Computed values

* the gas-phase ligand exchange RuH2F3 + SiH4 → RuH3F2 + SiH3F: ωB97X-D3(BJ) Ru-H distance (new bond, first product) 1.57 Å, MBO of the newly formed Ru–H bond in product 1 0.68, partial atomic charge (Hirshfeld) on Ru in product 1 0.59 e, Si-F bond length in the second product (bond formed by the reaction) 1.61 Å, Mayer bond index for the Si-F bond formed in the second product 1.06, partial atomic charge of silicon in the second product (Hirshfeld method) 0.43 e
* homogeneous gas reaction in which RuHCl(CO)3 and SiH4 swap ligands to yield RuH2(CO)3 and SiH3Cl: ωB97X-D3(BJ) Ru-H distance (new bond, first product) 1.54 Å, MBO of the newly formed Ru–H bond in product 1 0.90, partial atomic charge (Hirshfeld) on Ru in product 1 0.21 e, Si-Cl bond length in the second product (bond formed by the reaction) 2.05 Å, Mayer bond index for the Si-Cl bond formed in the second product 1.13, partial atomic charge of silicon in the second product (Hirshfeld method) 0.34 e